[r2SCAN+D3(BJ)] Mo4AlS8 (001) surface [I-4m2, tetragonal], film thickness 4.8 Å: computed band gap = 0.29 eV
[r²SCAN] Sc2PtPd [P4/mmm, tetragonal], Y substituting for Sc, 1 out of 16: density of states N(E) averaged over approximately EF ± 0.4 eV = 0.600 states/eV per atom
[N12] VNbO4 [C2/m, monoclinic]: magnetic moment per atom = 0.33 μB per atom
[r²SCAN] Ta5Pd [P4/mmm, tetragonal]: density of states N(E) averaged over approximately EF ± 0.2 eV = 0.922 states/eV per atom
[r²SCAN] hexagonal perovskite rubidium cobalt trichloride (11-20) surface, film thickness 10.4 Å: surface energy σ = 0.18 J/m^2
[PBEsol] Ca2ScMoO6 [C2/m, monoclinic], N substituting for O (4-fold site), 8.33% N doping: a-axis lattice constant = 9.451 angstrom, b = 5.596 angstrom, cell parameter along the c axis = 5.543 angstrom, mean distance between the dopant and its 2 nearest neighbours = 1.987 angstrom, ΔV/V (per-atom volumes) = 0.442 %
[BEEF-vdW] Zr3NbTe8 [R-3m, rhombohedral]: computed band gap = 0.00 eV
[LAK] ZrRhAs [Pnma, orthorhombic], Cu substituting for Rh, 25% Cu doping: density of states N(E) averaged over approximately EF ± 0.4 eV = 0.421 states/eV per atom
[PBEsol] Cd4HgSTe4 (11-20) surface [R3m, rhombohedral], film thickness 9.0 Å: surface energy σ = 0.22 J/m^2
[SCAN+rVV10] CaIr2GaSi [P4/nmm], (100) surface, 6.2 Å film: workfunction = 4.42 eV
[HSE06] Pt7Ag4 (100) surface [C2/m, monoclinic], film thickness 8.9 Å: density of states N(E) averaged over approximately EF ± 0.2 eV = 0.625 states/eV per atom
[LDA] Sc3SiSe2 [C2/c]: density of states N(E) averaged over approximately EF ± 0.4 eV = 0.340 states/eV per atom
[PBEsol] Sr5CaZn4 (110) surface [P4/mmm, tetragonal], film thickness 10.9 Å: surface energy σ = 0.57 J/m^2
[PBEsol] CaScSb [I4/mmm, tetragonal], neutral vacant Sc site, 30-atom cell, chemical potentials of the pure elements: E_f = 0.83 eV
[vdW-DF3-opt1] ZrRuIrAl [F-43m], (110) surface, 6.6 Å film: workfunction = 4.54 eV
[TM] Mg3Ir2RhIn3 [P-62m, hexagonal], neutral In-on-Ir antisite, 27-atom simulation cell: density of states N(E) averaged over approximately EF ± 0.4 eV = 0.456 states/eV per atom